Computed values

| Formula | Space group | Method | Result |
|---|---|---|---|
| WPO4 | Amm2 | GGA-PBEsol | aggregate shear-wave velocity V_S 3.039 km s⁻¹; Θ_D (elastic) 407.6 K |
| La1 N2 | I4/mmm | r²SCAN | N(E) within ~0.2 eV of E_F 0.628 states/eV per atom; avg. Fermi velocity v_F 4.707 10⁵ m/s; direction-averaged ω_p 5.540 eV; in-plane Drude plasma frequency 4.666 eV; c-axis Drude plasma frequency 6.966 eV; product of resistivity and electron mean free path, averaged over directions 9.167 10⁻¹⁶ Ω m² |